At the HSE06 on r²SCAN geometries level, an O atom (bonded to 3 In; 3.63 Å from the defect) at an O vacancy holding two H (charge +2; as one H on metal and a hydroxyl; the missing O was bonded to 3 In and 1 Ga; nearest metals In at 2.1 Å, Ga at 2.2 Å, In at 2.2 Å, In at 2.5 Å and In at 3.4 Å) in amorphous indium-gallium oxide (3:1 In:Ga) (remark: such values missed their lab check; a learned potential made the glass) shows a NQCC C_Q for ¹⁷O of 4.82 MHz.